Computed values

rMS-RPBEl predicts that K4H3F (space group I4/mmm) has a computed min. direct gap of 4.449 eV. r²SCAN+D3(BJ)-ATM predicts that the (100) surface of ZnInNO (space group Pca21) (11.7 Å film) has a computed min. direct gap of 0.697 eV. hybrid DFT (HSE06) gives the (110) surface of CaBi2O4 (space group C2/m) (13.3 Å film) a computed min. direct gap of 3.162 eV. HSE03 predicts that the (010) facet of monoclinic Fr2Na3I5 (space group C2/m, No. 12) (7.4-Å-thick slab) has a computed min. direct gap of 3.468 eV. hybrid DFT (HSE06) gives the (11-20) facet of rhombohedral CsAcTe2 (space group R-3m, No. 166) (4.8-Å-thick slab) a computed min. direct gap of 3.052 eV. r²SCAN+D3(BJ) gives a nanosheet of triclinic YPSe4 (space group P-1, No. 2) (thickness of 2 layers) a computed min. direct gap of 1.645 eV. DFT (r2SCAN) gives the (110) facet of monoclinic CsHgBrI2 (space group P21/m, No. 11) (10.2-Å-thick slab) a computed min. direct gap of 2.728 eV. hybrid DFT (HSE06) gives the (110) facet of monoclinic LaBrI2 (space group P21/m, No. 11) (11.6-Å-thick slab) a computed min. direct gap of 3.738 eV. hybrid DFT (HSE06) predicts that the (100) surface of TlIO4 (space group I41/a) (8.8 Å film) has a computed min. direct gap of 3.726 eV. DFT (r2SCAN) predicts that the (100) facet of tetragonal BaCdBiF (space group P4/nmm, No. 129) (9.3-Å-thick slab) has a computed min. direct gap of 0.807 eV. HSEsol gives a nanosheet of trigonal BSe (space group P-3m1, No. 164) (1L) a computed min. direct gap of 4.296 eV. rev-vdW-DF2 gives the (11-20) surface of InAl3P2As2 (space group R3m) (4.0 Å film) a computed min. direct gap of 2.184 eV. BEEF-vdW gives the (10-10) surface of FrSnAs (space group P63mc) (3.7 Å film) a computed min. direct gap of 0.628 eV. N12-SX predicts that the (11-20) surface of Mg4ZnSe5 (space group R3m) (6.2 Å film) has a computed min. direct gap of 3.537 eV. hybrid DFT (HSE06) predicts that the (010) facet of monoclinic SnTiO3 (space group P21/m, No. 11) (3.7-Å-thick slab) has a computed min. direct gap of 4.086 eV. GW (G0W0 from r²SCAN) gives a nanosheet of orthorhombic ordered ScOCl0.5Br0.5 (space group Pmm2, No. 25) (1L) a computed min. direct gap of 7.177 eV.